First-principles data

Hf2VSSe5 [P3m1] by r²SCAN+rVV10 -> formation enthalpy -1.3 eV per atom
Ga6P3Sb2As [Cm] by LDA -> formation enthalpy -0.3 eV per atom
ScTe (scandium monotelluride) [P-6m2] by RPA@r²SCAN -> formation enthalpy -1.2 eV per atom
ScGe2 (scandium digermanide) [Cmcm] by PET-OMAD-S (machine-learned potential) -> formation enthalpy -0.7 eV per atom
Li7P [Fm-3m] by MS2 (remark: doubtful: it includes the strain energy of another functional's geometry) -> formation enthalpy -0.1 eV per atom
WNiP [P-62m] by HSE06 (remark: doubtful: it includes the strain energy of another functional's geometry) -> formation enthalpy -0.4 eV per atom
SnSi3Ge4 [R3m] by PET-OMAD-S (machine-learned potential) -> formation enthalpy 0.1 eV per atom
Sr2SnS3 [C2/c] by HSE06 (remark: doubtful: it includes the strain energy of another functional's geometry) -> formation enthalpy -1.7 eV per atom